Calculated properties

Cd$_3$HgSe$_2$Te$_2$ (Pm), neutral Hg-on-Cd antisite defect (Hg$_\text{Cd}$) (site 3 of 3), pure-element reservoirs, 32-atom supercell | r2SCAN meta-GGA | formation energy 0.8 eV
Cd3ZnSeTe3 (Pm), neutral Se-on-Te antisite (next to 3 Cd and 1 Zn), 32-atom cell, from the pure elements | DFT (PBEsol) | formation energy -0.3 eV
Cu$_2$FePt (I$\bar{4}$m2), (100) facet, thickness t = 7.4 Å | r2SCAN meta-GGA | mean distance to the nearest neighbour 2.560 Å | distance between the film's outermost nuclei 5.658 Å | shortest distance between two atoms 2.536 Å
Al$_5$As$_7$Ga$_2$ (Imm2) | HISS | theoretical widest gap near the Fermi level 2.276 eV | theoretical gap between filled and empty levels 2.276 eV
BaCoFeP$_2$ (I$\bar{4}$m2), neutral Co vacancy (V$_\text{Co}$), pure-element reservoirs, 25-atom supercell | r2SCAN meta-GGA | formation energy 1.8 eV
rock-salt CaO (Fm-3m), Sr substituting for Ca, 1 in 27 | HSEsol | theoretical widest gap near the Fermi level 5.179 eV | theoretical gap between filled and empty levels 5.179 eV; vs experiment: undoped CaO (rocksalt, Fm-3m): band gap 6.9 eV
Hf$_3$In$_4$O$_{12}$ (P1) | MACE-MPA-0 (machine-learned potential) | formation energy -2.6 eV per atom
Al$_3$Co$_8$Ga$_4$Mn (Pm$\bar{3}$m) | HSEsol | density of states within about 0.4 eV of the Fermi level 0.382 states/eV per atom | spin polarisation near the Fermi level -24.66 % | largest spin moment on one atom 3.665 μB
AlMgY$_4$Zn$_2$ (R$\bar{3}$m), La incorporated on the Y sublattice (La$_\text{Y}$) (14-fold site), substitution level 1/16 | HSE06 hybrid DFT (remark: doubtful: it includes the strain energy of another functional's geometry) | substitution energy 0.3 eV
La2InGa (Fm-3m), (110) surface, 8.1 Å film | v2-sregTM | work function 3.4 eV
InS$_3$Sc, La incorporated on the Sc sublattice (La$_\text{Sc}$) in a sheet, substitution level 1/4 | HSE06 hybrid DFT (remark: doubtful) | ionization energy 7.1 eV
Mg8Ga2SnPb (I4/mmm) | DFT-LDA | density of states within about 0.4 eV of the Fermi level 0.332 states/eV per atom | energy of mixing from Mg4GaSn and Mg4GaPb in the P4/mmm structure 0.177 meV/atom